First-principles data

r²SCAN+rVV10 gives the 121Sb Mössbauer spectrum of Ca2GaBiSb (Pmmn) a η of the EFG at Sb of 0.18.
r2SCAN meta-GGA gives orthorhombic Zr2NiIr (Pmn21) an electric field gradient Vzz at Ir of 22.0 ×10²¹ V/m² and a η of the EFG at Ir of 0.64.
r2SCAN meta-GGA gives Y5Pt (C2/m) an electric field gradient Vzz at Pt of -16.6 ×10²¹ V/m² and a η of the EFG at Pt of 0.07.
r2SCAN meta-GGA gives Li2Sr6Cd (Fmmm) an electric field gradient Vzz at Li of 0.02 ×10²¹ V/m², an electric field gradient Vzz at Cd of 3.55 ×10²¹ V/m² and a η of the EFG at Cd of 0.83.
r2SCAN meta-GGA predicts that trigonal Pb3Zn3WO6(PO4)2 (P321) has a square root of the c-axis mean-square displacement (MSD) of P at 298 K of 0.079 angstrom, an rms displacement of P perpendicular to c at 298 K of 0.089 angstrom, a square root of the c-axis mean-square displacement (MSD) of O at 298 K of 0.106 angstrom and an rms displacement of O perpendicular to c at 298 K of 0.127 angstrom.
r2SCAN meta-GGA gives rhombohedral Cs2Na(CO3)2 (R-3m) a compression modulus of 26 GPa.
DD-RSH-CAM gives Nb on Cu's site in CuNb13O33 (C2/m) (remark: By its imaginary polar vibration the perfect crystal would distort at 0 K, and these numbers are for the undistorted form) a trap level Et − Ev (+3/+4) of 1.74 eV and a trap depth Ec − Et (+3/+4) of 1.27 eV.
r²SCAN+rVV10 predicts that the PbF2(110) (fluorite structure)/Sb(0001) interface (remark: this method failed a lab check: a work of adhesion's change between two substrates) has a wetting angle θ of 89 deg.
r2SCAN meta-GGA predicts that the 197Au Mössbauer spectrum of Ca4PdAu2 (R-3m) has an electric quadrupole splitting at the gold nucleus of -0.55 mm/s, an electric field gradient Vzz at Au of -5.23 ×10²¹ V/m² and a η of the EFG at Au of 0.00.
r²SCAN with HSE06 band edges predicts that Cl on O's site in Cd3ZnO4 (Pmn21) (site 4b at 0.23 0.68 0.6, in the growth that favours it most) (remark: further charges may be stable; Its formation energy is below zero at every Fermi level, so either the crystal takes up this defect in bulk, or a competing phase that would limit it isn't listed) has a ΔEf(q = +1) with the Fermi energy at the VBM of -1.72 eV and a ΔEf(q = 0) with the Fermi energy at the VBM of -0.43 eV.
r²SCAN+rVV10 gives TlCe2Se6 (Immm) a mean Bader effective charge QB of Tl of 0.62 e, a mean Bader effective charge QB of Ce of 1.81 e and a mean Bader effective charge QB of Se of -0.71 e.
r²SCAN+rVV10 predicts that BSeF (P3m1) (at 300 K) has a κL along a in a single 100 nm grain of 13 W/(m K), an intragrain lattice thermal conductivity along b for a grain size of 100 nm of 13 W/(m K) and an intragranular κ_lat along the c axis (grain size 100 nm) of 1.2 W/(m K).